Calculated properties

[r²SCAN+rVV10] triclinic lithium hafnium iodide (LiHfI4) [P-1, triclinic]: formation energy from the elements = -1.04 eV/atom
[DFT-PBE] CeRhIn [P-62m]: formation energy from the elements = -0.69 eV/atom
[DFT-PBE] orthorhombic zirconium oxide (Zr2O3) [Pnma, orthorhombic]: formation energy from the elements = -3.02 eV/atom
[r²SCAN+rVV10] triclinic indium aluminum iodide (In2AlI7) [P1, triclinic]: formation energy from the elements = -0.64 eV/atom
[r²SCAN+U+rVV10] monoclinic manganese molybdenum bromide (MnMoBr5) [C2/m, monoclinic]: formation energy from the elements = -0.98 eV/atom
[DFT-r2SCAN] tetragonal zirconium osmium silicide (ZrOs2Si2) [I4/mmm, tetragonal]: formation energy from the elements = -0.66 eV/atom
[DFT-r2SCAN] MgMn6Zn2Sn4 [Amm2]: formation energy from the elements = -0.03 eV/atom
[DFT-r2SCAN] ReCo2Pd2 [P63/mmc]: formation energy from the elements = 0.06 eV/atom